Calculated properties

Compound; Symmetry; Case; Theory; Result
Pb₃O₂(OH)₂; P-42₁c, #114; gap: HSE06, wavelength: 589, thickness: 500; an independent-particle absorption spectrum with spin-orbit coupling (r2SCAN, with HSE06's shift); "calculated optical absorption edge minus bandgap (with SOC) 0.18 eV; refractive index n at 589 nm (with SOC) 2.30; birefringence at 589 nm with SOC 0.047"
RbLi₂Bi₂SbTe₃Se₃; C2/m, #12; gap: HSE06, wavelength: 500, thickness: 500; an independent-particle absorption spectrum with spin-orbit coupling (r2SCAN, with HSE06's shift); "calculated optical absorption edge minus bandgap (with SOC) 0.27 eV; refractive index n at 500 nm (with SOC) 3.99; birefringence at 500 nm with SOC 0.132"
wurtzite BeTe; -; gap: HSE06, wavelength: 498, thickness: 500; an independent-particle absorption spectrum with spin-orbit coupling (r2SCAN, with HSE06's shift); "calculated optical absorption edge minus bandgap (with SOC) 1.24 eV; refractive index n at 498 nm (with SOC) 2.82; birefringence at 498 nm with SOC 0.049"
Cs4Ni2Te5S; P1; gap: HSE06, wavelength: 589, thickness: 500; an independent-particle absorption spectrum with spin-orbit coupling (r2SCAN, with HSE06's shift); "calculated optical absorption edge minus bandgap (with SOC) 0.02 eV; refractive index n at 589 nm (with SOC) 3.25; birefringence at 589 nm with SOC 2.132"